Calculated properties

| crystal | space group | method | result |
|---|---|---|---|
| YCo<sub>2</sub>Al<sub>3</sub> | Cmcm | r²SCAN | resistivity times mean free path along worst axis 20.2 ×10⁻¹⁶ Ω m² |
| YSc<sub>2</sub>Mg | I4/mmm | r²SCAN | resistivity times mean free path along worst axis 69.1 ×10⁻¹⁶ Ω m² |
| Ba12Pt5Au | C2/m | r²SCAN+rVV10 | resistivity times mean free path along worst axis 48.8 ×10⁻¹⁶ Ω m² |
| TiSiAs | P4/nmm | r²SCAN | resistivity times mean free path along worst axis 43.5 ×10⁻¹⁶ Ω m² |
| Ba2CaAu3Sn4 | P-4m2 | r²SCAN | resistivity times mean free path along worst axis 62.6 ×10⁻¹⁶ Ω m² |
| Ti<sub>4</sub>VH<sub>10</sub> | I4/m | r²SCAN | resistivity times mean free path along worst axis 18.7 ×10⁻¹⁶ Ω m²; spin polarisation of current -18 % |
| Ba<sub>4</sub>AgAuI<sub>2</sub> | P2/m | r²SCAN+rVV10 | resistivity times mean free path along worst axis 549 ×10⁻¹⁶ Ω m² |
| Re<sub>2</sub>P | Pnma | r²SCAN | resistivity times mean free path along worst axis 16.5 ×10⁻¹⁶ Ω m² |
| YMgCu<sub>2</sub> | Amm2 | r²SCAN | resistivity times mean free path along worst axis 17.3 ×10⁻¹⁶ Ω m² |
| V<sub>4</sub>MoFe<sub>3</sub> | Pmmm | r²SCAN | resistivity times mean free path along worst axis 10.2 ×10⁻¹⁶ Ω m²; spin polarisation of current -6 % |
| IrCuZn3 | C2/m | r²SCAN | resistivity times mean free path along worst axis 22.8 ×10⁻¹⁶ Ω m² |
| SrPd<sub>2</sub>GaAl | P4/nmm | r²SCAN | resistivity times mean free path along worst axis 23.0 ×10⁻¹⁶ Ω m² |
| Ta<sub>2</sub>NiRu | I4/mmm | r²SCAN | resistivity times mean free path along worst axis 16.2 ×10⁻¹⁶ Ω m² |
| LaPtAgSn<sub>2</sub> | P4/nmm | r²SCAN | resistivity times mean free path along worst axis 29.5 ×10⁻¹⁶ Ω m² |
| Sc<sub>2</sub>MnGa<sub>8</sub> | P4/mmm | r²SCAN | resistivity times mean free path along worst axis 29.9 ×10⁻¹⁶ Ω m² |
| Rh<sub>3</sub>Zn<sub>2</sub>Ge | Cmmm | r²SCAN | resistivity times mean free path along worst axis 19.5 ×10⁻¹⁶ Ω m² |